{"compound": "Cd1 N2 W1", "space_group": "No. 194", "method": "RPA@r²SCAN", "enthalpy of formation [eV atom⁻¹]": -0.09}
{"compound": "Al4 Co1 Lu1", "space_group": "No. 63", "method": "WC", "remark": "doubtful: it includes the strain energy of another functional's geometry", "enthalpy of formation [eV atom⁻¹]": -0.49}